Computed values

## ZnPd$_3$Sr$_2$Ge$_4$ (P-4m2), [001] axis strained uniaxially by -1%
r2SCAN meta-GGA results
average Poisson strain: 0.390 %

## V2CrRuN4 (P3m1), -2.4% uniaxial strain along [1-100]
r2SCAN meta-GGA results
average Poisson strain: 0.571 %

## 211 MAX phase AlNb$_2$C, [11-20] axis strained uniaxially by +1.2%
r2SCAN meta-GGA results
average Poisson strain: -0.295 %

## In$_3$AsSb$_2$ (P-3m1), [0001] axis strained uniaxially by +0.8%
r2SCAN meta-GGA results
average Poisson strain: -0.267 %

## Al$_2$CuPtTi$_2$ (P-6m2), [1-100] axis strained uniaxially by -2.4%
r2SCAN meta-GGA results
average Poisson strain: 0.878 %

## BiK$_3$As$_6$Se$_{12}$ (P-3), [1-100] axis strained uniaxially by +1%
r2SCAN meta-GGA results
average Poisson strain: -0.194 %

## AgPtB (P-3m1), -2% uniaxial strain along [11-20]
r2SCAN meta-GGA results
average Poisson strain: 1.288 %

## Pt$_7$Mn (I4/mmm), [110] axis strained uniaxially by +0.5%
DFT (PBEsol) results
average Poisson strain: -0.169 %

## ZrSn$_2$S$_4$Te$_2$ (P-3m1), [11-20] axis strained uniaxially by -1.5%
r2SCAN+rVV10 results
average Poisson strain: 0.443 %

## CuPt$_4$Ni$_3$ (P4/mmm), [001] axis strained uniaxially by +1%
DFT (PBEsol) results
average Poisson strain: -0.353 %

## Ta2Ru4CoNi (P4/mmm), -3% uniaxial strain along [001]
r2SCAN meta-GGA results
average Poisson strain: 1.310 %

## Hg3Zn5S6Te2 (P3m1), -1% uniaxial strain along [0001]
r2SCAN meta-GGA results
average Poisson strain: 0.302 %

## Mg$_4$RbSb$_3$ (P4/mmm), [001] axis strained uniaxially by -0.5%
HSE06 hybrid DFT results
average Poisson strain: 0.060 %

## Pt$_4$Ru$_5$ (I4/mmm), [110] axis strained uniaxially by +3%
r2SCAN meta-GGA results
average Poisson strain: -0.824 %

## ordered GaTe$_{0.5}$S$_{0.5}$ (P-3m1), [1-100] axis strained uniaxially by -1.6%
HSE06+D3 results
average Poisson strain: 0.300 %

## Ga$_4$InN$_2$As$_3$ (R3m), [11-20] axis strained uniaxially by +2.4%
DFT (PBEsol) results
average Poisson strain: -0.732 %

## AlZnV$_4$C$_2$ (P-6m2), [1-100] axis strained uniaxially by +3%
r2SCAN meta-GGA results
average Poisson strain: -0.635 %

## ordered Sn$_{0.5}$Si$_{0.125}$Ge$_{0.375}$ (R3m), [0001] axis strained uniaxially by -1.5%
r2SCAN meta-GGA results
average Poisson strain: 0.348 %

## Ga7N5P2 (I-4m2), +1% uniaxial strain along [001]
r2SCAN meta-GGA results
average Poisson strain: -0.324 %

## NiTi$_3$S$_6$ (R-3), [1-100] axis strained uniaxially by -3%
r2SCAN meta-GGA results
average Poisson strain: 0.655 %

## NbNaCs$_2$OF$_5$ (I4mm), [110] axis strained uniaxially by -1%
r2SCAN meta-GGA results
average Poisson strain: 0.325 %

## Sn$_2$Ge$_5$Te$_7$ (R-3m), [0001] axis strained uniaxially by -2%
r2SCAN meta-GGA results
average Poisson strain: 0.583 %

## Zn$_4$O$_3$S (I-42m), [110] axis strained uniaxially by -0.8%
HSE06 hybrid DFT results
average Poisson strain: 0.361 %

## skippenite (Bi2Se2Te) (R-3m), +3.6% uniaxial strain along [0001]
HSE06+D3 results
average Poisson strain: -0.396 %